Computed values

L12 Pt3Al
functional: PBEsol
density of states within about 0.4 eV of the Fermi level: 0.576 states/eV per atom

CoPt5Cu4 in P4/mmm
functional: EAM (force field)
remark: without LO-TO splitting
highest zone-center phonon: 243 cm-1

ZrMoSi in Pnma
functional: vdW-DF-C09
density of states within about 0.4 eV of the Fermi level: 0.482 states/eV per atom

HfZrSe2Te2 in Pm, neutral Se-on-Te antisite (site 1 of 4), 24-atom cell, from the pure elements
functional: OFR2
remark: doubtful: it includes the strain energy of another functional's geometry
formation energy: -0.7 eV